Calculated properties

| Compound | Symmetry | Method | Remark | HfSe2I2–HfSe2Br2 mixing energy (C2/m endmembers as reference) [meV per atom] |
|---|---|---|---|---|
| HfSe2IBr | C2 | LDA | doubtful: it includes the strain energy of another functional's geometry | 7.836 |